## zirconium germanate (ZrGeO4) (space group Cmmm, no. 65)
PBEsol results
calculated minimum direct energy gap: 1.364 eV

## NiCu2 (space group Fm-3m, no. 225)
PBE results
ΔEf: 0.4 eV/atom

## In2AlP2Sb (space group Imm2, no. 44)
PBEsol results
atomic volume: 26 Å^3/atom

## Ga4TeSe2S (space group P3m1, no. 156), Te_Ga^{×} (site 2 of 4), supercell size: 32 atoms
PBE+D3(BJ) results
mean outward relaxation of the nearest neighbours around the defect: 0.267 Å
largest displacement of a host atom: 0.969 Å